compound & symmetry & theory & remark & result & observed \\
\hline
monoclinic MnTaO₃F & No. 4 & r2SCAN+U & - & maximum local magnetic moment 4.15 Bohr magnetons; saturation magnetic polarisation Js 0.00 T; energy of the lowest non-ferromagnetic order relative to the ferromagnetic state -15 meV per magnetic atom & - \\
cubic ThU₃S₄ & No. 221 & r2SCAN & - & maximum local magnetic moment 2.43 Bohr magnetons; saturation magnetic polarisation Js 0.00 T; magnitude of the spin polarization at the Fermi level 0.0 %; energy of the lowest non-ferromagnetic order relative to the ferromagnetic state -10 meV per magnetic atom & - \\
triclinic Li₃Co₂(PO₄)(P₂O₇) & No. 1 & r2SCAN+U & - & maximum local magnetic moment 2.60 Bohr magnetons; saturation magnetic polarisation Js 0.00 T; energy of the lowest non-ferromagnetic order relative to the ferromagnetic state -3 meV per magnetic atom & - \\
NiAs-type CrS & - & r2SCAN+rVV10 & - & maximum local magnetic moment 3.32 Bohr magnetons; saturation magnetic polarisation Js 0.00 T; magnitude of the spin polarization at the Fermi level 0.0 %; energy of the lowest non-ferromagnetic order relative to the ferromagnetic state -97 meV per magnetic atom & CrS (monoclinic, C2/c): ordered moment 3.4 μB (for Cr, neutron diffraction) \\
Ba2CuIrO6 & I4/mmm & r2SCAN & - & maximum local magnetic moment 1.10 Bohr magnetons; saturation magnetic polarisation Js 0.00 T; energy of the lowest non-ferromagnetic order relative to the ferromagnetic state -12.9 meV per magnetic atom & - \\
tetragonal CsTiCl₄ & No. 127 & r2SCAN+U+rVV10 & the magnetic order is undecided & maximum local magnetic moment 0.83 Bohr magnetons; saturation magnetic polarisation Js 0.07 T; energy of the lowest non-ferromagnetic order relative to the ferromagnetic state 0.0 meV per magnetic atom & - \\
Sr3MnNb2O9 & P-3m1 & r2SCAN+U & - & maximum local magnetic moment 4.14 Bohr magnetons; saturation magnetic polarisation Js 0.00 T; energy of the lowest non-ferromagnetic order relative to the ferromagnetic state -7 meV per magnetic atom & - \\
La2MnAlO6 & I4/m & PBE & - & maximum local magnetic moment 3.10 Bohr magnetons; saturation magnetic polarisation Js 0.00 T; energy of the lowest non-ferromagnetic order relative to the ferromagnetic state -1 meV per magnetic atom & - \\
tetragonal La₃Mn₂Fe₂Si₄ & No. 119 & r2SCAN & - & maximum local magnetic moment 3.44 Bohr magnetons; saturation magnetic polarisation Js 0.14 T; magnitude of the spin polarization at the Fermi level 7 % & - \\
tetragonal Li₂CrSb & No. 139 & PBE & - & maximum local magnetic moment 3.98 Bohr magnetons; saturation magnetic polarisation Js 0.00 T; magnitude of the spin polarization at the Fermi level 0.0 %; energy of the lowest non-ferromagnetic order relative to the ferromagnetic state -11.6 meV per magnetic atom & - \\
triclinic Cr₂O₃F & No. 1 & r2SCAN+U & - & maximum local magnetic moment 2.27 Bohr magnetons; saturation magnetic polarisation Js 0.98 T; magnitude of the spin polarization at the Fermi level 100 %; energy of the lowest non-ferromagnetic order relative to the ferromagnetic state 20 meV per magnetic atom & - \\
hexagonal GdPdIn & No. 189 & PBE & - & maximum local magnetic moment 6.98 Bohr magnetons; saturation magnetic polarisation Js 0.00 T; magnitude of the spin polarization at the Fermi level 0.0 %; energy of the lowest non-ferromagnetic order relative to the ferromagnetic state -5 meV per magnetic atom & - \\
orthorhombic RbTiF₄ & No. 51 & r2SCAN+rVV10 & - & maximum local magnetic moment 0.68 Bohr magnetons; saturation magnetic polarisation Js 0.00 T; energy of the lowest non-ferromagnetic order relative to the ferromagnetic state -29 meV per magnetic atom & - \\
monoclinic BeMn₂O₄ & No. 14 & r2SCAN+U & - & maximum local magnetic moment 3.40 Bohr magnetons; saturation magnetic polarisation Js 0.00 T; energy of the lowest non-ferromagnetic order relative to the ferromagnetic state -11 meV per magnetic atom & - \\
monoclinic Rb₄MnSe₃ & No. 9 & r2SCAN & - & maximum local magnetic moment 4.23 Bohr magnetons; saturation magnetic polarisation Js 0.00 T; energy of the lowest non-ferromagnetic order relative to the ferromagnetic state -1 meV per magnetic atom & - \\
orthorhombic ThCo₃Cu₂ & No. 38 & r2SCAN & - & maximum local magnetic moment 1.62 Bohr magnetons; saturation magnetic polarisation Js 0.00 T; magnitude of the spin polarization at the Fermi level 0.0 %; energy of the lowest non-ferromagnetic order relative to the ferromagnetic state -18 meV per magnetic atom & - \\